First-principles data

Compound	Symmetry	Case	Theory	Remark	Net spin moment of the cell [μB]	Largest spin moment on one atom [μB]
rhombohedral CoNiO6Y2	R-3	substitutional Zn impurity at the Ni site, 1 in 4	r2SCAN+rVV10	-	10	1.502
cubic IK2LaO6	Fm-3m	substitutional N impurity at the O site, 16.7% N	DFT (PBEsol)	-	1	0.600
monoclinic AlInP2	Pm	substitutional Pb impurity at the In site (site 3 of 3), 1 in 6	r2SCAN+rVV10	doubtful	0.111	0.020
CdP2	Pna21	Mn substituting for P (site 2 of 2), 1 in 16	DFT (PBEsol)	doubtful: the moment doesn't fit the electron count, so bands are partly filled on this k-mesh	3.333	2.961